First-principles data

According to DFT (r2SCAN), orthorhombic OsCu$_2$Zn$_3$(100) [Cmmm] has a vacuum work function of 4.11 eV.